First-principles data

formula & space group & observed & theory & result \\
\hline
Ca2ScNbO6 & Pmm2 & - & DFT-PBEsol & G_VRH 45.35 GPa; Young's modulus (Voigt–Reuss–Hill average) 119.6 GPa; Poisson's ratio (Voigt–Reuss–Hill average) 0.319; aggregate compressional wave velocity V_P 6.540 km/s; S-wave velocity of the polycrystalline material 3.374 km/s \\
cubic perovskite Cl₃CsSn & - & - & vdW-DF-cx & G_VRH 11.42 GPa; Young's modulus (Voigt–Reuss–Hill average) 29.83 GPa; elastic constant C11 60.47 GPa; elastic constant C12 8.23 GPa; elastic constant C44 6.06 GPa \\
AlB₅P₆ & P6̄m2, #187 & - & PET-OMAD-S+D3(BJ) (machine-learned potential) & G_VRH 40.81 GPa; Young's modulus (Voigt–Reuss–Hill average) 102.4 GPa; elastic constant C11 327.8 GPa; elastic constant C12 145.6 GPa; elastic constant C13 -2.71 GPa; elastic constant C33 36.66 GPa \\
rock-salt AlN & - & AlN (P63mc): shear modulus 131 GPa (ceramic, average over several tests, plate impact tests), Young's modulus 345 GPa (298 K) & DFT (LDA) & G_VRH 242.8 GPa; Young's modulus (Voigt–Reuss–Hill average) 559.1 GPa; elastic constant C11 466.8 GPa; elastic constant C12 167.8 GPa; elastic constant C44 336.0 GPa \\
Cd2ZnSe3 & P3m1 & - & DFT-r2SCAN & G_VRH 18.29 GPa; Young's modulus (Voigt–Reuss–Hill average) 49.37 GPa; elastic constant C11 81.70 GPa; elastic constant C12 40.45 GPa; elastic constant C13 38.16 GPa \\
ScGaAl2N4 & Pm & - & PET-OMat-S (machine-learned potential) & G_VRH 82.53 GPa; Young's modulus (Voigt–Reuss–Hill average) 212.7 GPa; Poisson's ratio (Voigt–Reuss–Hill average) 0.289; aggregate compressional wave velocity V_P 8.412 km/s; S-wave velocity of the polycrystalline material 4.586 km/s; Θ_D (elastic) 667.3 K \\
CaMg₄Yb & P6̄m2, #187 & - & PET-OMat-S (machine-learned potential) & G_VRH 19.58 GPa; Young's modulus (Voigt–Reuss–Hill average) 49.47 GPa; elastic constant C11 63.41 GPa; elastic constant C12 22.75 GPa; elastic constant C13 20.02 GPa; elastic constant C33 61.15 GPa \\
AgLi₂ & P6/mmm, #191 & - & PET-OMat-S (machine-learned potential) & G_VRH 13.38 GPa; Young's modulus (Voigt–Reuss–Hill average) 35.42 GPa; elastic constant C11 49.29 GPa; elastic constant C12 23.86 GPa; elastic constant C13 18.09 GPa; elastic constant C33 88.62 GPa \\